Calculated properties

With r2SCAN meta-GGA, we obtain for Zn substituting for Be in wurtzite BeO (in the q = -2 charge state) an on-site force constant of Zn (softest direction) of 10.5 eV/Å², an on-site force constant of Zn (intermediate direction) of 11.6 eV/Å² and an on-site force constant of Zn (stiffest direction) of 19.6 eV/Å².
Calculations on aqueous-phase [TeOF2(OH)3]− (singlet state, octahedral geometry) with ωB97M-V/SMD//B3LYP-D4 with 12 explicit outer waters yield a total intrinsic atomic orbital charge on the outer waters of -0.08 e.